{"compound": "monoclinic K2NaBP2", "space_group": "C2/m", "method": "HSE06", "theoretical bandgap energy [eV]": 2.54}